DFT results

crystal	case	functional	remark	result
alpha-Si₃N₄	point defect Y_Si, Wyckoff position 6c, coordinated by 4 N at an average distance of 1.74 Å, most favourable growth conditions, Δμ_Y = -3.22 eV and Δμ_Si = -1.6 eV relative to the elemental phases	r2SCAN with HSE06 band edges	not converged with the cell's size; not checked against measurements	defect formation energy at the valence band maximum (q = -2) 12.44 eV
the (41-53) twin boundary in WC-type TaN	-	r2SCAN	a lower structure may exist	distance from the centre of the largest interstitial void to the nearest atomic nucleus 2.22 angstrom
N out-diffusion at the Al/Rh-terminated RhAl(110) surface	adsorbed nitrogen at 5.3 atoms per nm² (4 per cell), only the most loosely bound atom below the surface, moving from its most favorable site between 2.15 and 4.3 Å deep to the most favorable one at most 2.15 Å deep	RPBE on rescaled rev-vdW-DF2 geometries	not checked against measurements; not the effective barrier, as the route passes a lower minimum that would trap the atom	energy of the saddle point relative to the starting site, without zero-point energy 0.74 eV
Ni(CO)₄ on Ni/Si-terminated NiSi(111) with 3.5 preadsorbed CH₃ per nm²	slab cell with a surface area of 1.16 nm²	rev-vdW-DF2	-	net QTAIM charge on the adsorbate -0.04 e; work function change upon adsorption, ΔΦ 0.01 eV; highest harmonic vibrational frequency of the adsorbate 2099 cm⁻¹
amorphous In-Ga-Zn-O (In:Ga:Zn = 10:1:1)	O atom (neighbours In at 2.05 Å (which has 4 O), Zn at 2.08 Å (5 O), In at 2.20 Å (6 O), In at 2.26 Å (6 O); 1.77 Å from the defect) at an O vacancy (charge +2; the missing O was bonded to 4 In; nearest metals In at 2.0 Å, In at 2.2 Å, In at 2.3 Å, In at 2.3 Å and Ga at 3.4 Å)	LAK with a full core hole on r2SCAN geometries	such values missed their lab check; a learned potential made the glass	chemical shift of the O K absorption edge onset vs. the same atom with the defect absent -0.39 eV; centre-of-gravity shift of the O K-edge absorption spectrum with respect to the same atom in the defect-free cell -0.26 eV
cleavage of the Si-H bond of SiH₂(GeH₃)-H (a cluster model of SiGe) by OH⁻ with N(CH₃)₄⁺ in aqueous solution	associative reaction path, 1 M etchant as a preformed complex, 3 added explicit waters	ωB97M-V/SMD//B3LYP-D4	this method missed its lab check; in ωB97M-V/SMD it lies below a neighboring minimum, so is no barrier from that side	Gibbs free energy of TS3 (H transfer) relative to the separated reactants at 25 °C 45.0 kJ/mol
cleavage of the Si–Si bond in the Si cluster model Si(SiH₃)F₂-SiH₃ by aqueous F⁻	1 M etchant, no further explicit water, associative path	r2SCAN-D4/SMD//B3LYP-D4	this method missed its lab check; with so few waters the separated reactants lie too high, so the etchant seems too reactive	Gibbs free energy of association of the separated reactants into the reactant complex at 25 °C 14.9 kJ/mol; Gibbs energy of the addition intermediate at 25 °C measured from the isolated reactants -97.7 kJ/mol; product-complex free energy at 25 °C, referenced to the free reactants -33.7 kJ/mol
the third transition state in the aqueous cleavage of the Y-O bond of Y(OH)2(H2O)-OY(OH)2(H2O) (a cluster model of Y2O3) by H3PO4	3 further explicit waters, etchant at 1 mol/L, a path on which the metal first binds the new group; at this point: Y-O breaks	B3LYP-D4/C-PCM	-	Y-O bond distance (bond to the leaving group) 2.970 angstrom; magnitude of the unstable-mode frequency 46 cm⁻¹
H interstitial defect near the HfO₂–GaAs(110) interface	0.2 Å into the GaAs from interface 2, the lower (110) face of GaAs against HfO2, bonded to 1 O at charge +1, bonded to 2 Hf at charge -1	TASK	one site in one model; its depth differs with its charge; the same calculation in HSE06 missed its lab check	thermodynamic charge-state transition energy (+1/-1) from the valence band top of GaAs 0.49 eV
amorphous SiO2 with 2.1 OSiMe3 and 2.1 OH per nm²	etch step (*O)3Si(OH) + HF(g) + NH3(g) → (*O)2SiF(OH) + *OH + NH3(g) (HF breaking the Si-O back bond, with NH3 as the proton's relay), at the Si that starts bonded to O at 1.60, O at 1.61, O at 1.62 and O at 1.65 Å, whose 1.61 Å bond breaks, 1.45 nm² cell	HSE06-D3(BJ)//r2SCAN+rVV10	not checked against measurements; a proton is already shared or passed in the adsorbed state; one patch of a glass that a learned potential made; one site of one small amorphous model	E_coads (both molecules before reaction, negative when bound) -1.40 eV
bixbyite In₂O₃	point defect Cd_In, charge +1, spin 1, on the In site with 6 O at a mean 2.19 Å, about C2 symmetry, nucleus: In with 6 O at 2.12 to 2.29 Å, 2.29 Å from the atom with the most spin, mean of 2 alike	PBEsol on HSE06 geometries	a lower, rearranged state exists; the isotropic part lacks core polarization	A_iso(¹¹⁵In) -32.9 MHz; anisotropic ¹¹⁵In hyperfine interaction constant b (A∥ = a + 2b) -0.59 MHz
InAlP₂ (P-4m2) with 1.56% O substitution for P (3.4×10²⁰ cm⁻³)	chemically ordered alloy, periodic neutral impurities, r2SCAN lattice of the undoped host, spin-orbit coupling neglected	LAK on r2SCAN geometries	not checked against measurements; other states lie between the host-like edges	calculated change in E_g with doping (host-like valence edge to host-like conduction edge) 0.059 eV
Si–O bond cleavage in Si(OH)₂F-OSi(OH)₃ (a cluster model of SiO₂) by HF in aqueous solution	cluster-continuum, 1 added explicit waters, etchant at 1 M, addition–elimination via an adduct	r2SCAN-D4/SMD//B3LYP-D4	this method missed its lab check	Gibbs free energy of association of the separated reactants into the reactant complex at 25 °C 15.1 kJ/mol; ΔG‡(TS1) vs. separated reactants (Si–F formation + H transfer, 25 °C) 37.5 kJ/mol; ΔG of the first intermediate (adduct) vs. separated reactants at 25 °C 24.8 kJ/mol; Gibbs free energy of the second intermediate (adduct) relative to the separated reactants at 25 °C 14.4 kJ/mol; ΔG‡ of TS3 (step with 2 H transfers) with respect to the separated reactants at 25 °C 45.5 kJ/mol; ΔG(separated reactants → adduct IM3) at 25 °C 29.6 kJ/mol
P21/c ZrO₂	epitaxially strained to the (011) plane of the polar phase at -3% biaxial strain, in its own lowest-energy orientation	PBEsol	not checked against measurements	calculated energy gap 3.9 eV
Si₃H₈(ads) → SiH₃SiH₂SiH₂(ads) + H(ads) on iPr-dad-precovered (0.6 nm⁻²) Co/Si-terminated CoSi(100)	1.56 nm² cell, iPr-dad: 1,4-diisopropyl-1,4-diazabutadiene	r2SCAN+rVV10//rev-vdW-DF2	not checked against measurements; an adsorbate has partly split; an adsorbed state may be short-lived; it may split as it lands; the slab's lower magnetic state isn't used	reaction energy relative to isolated adsorbed species, without coadsorbate interactions -0.62 eV
clean Ir(111)	band of the C-H stretch of CH bonded to two C and Ir (the lower in wavenumber of 2 such; one mode per cell) at the reacting site after the step RuCp2 → Ru(C5H5)* + C5H5*, 1.0 nm² per periodic cell	PBEsol	such values missed their lab check in r2SCAN+rVV10; the product may have lower forms	harmonic vibrational frequency 3037 cm⁻¹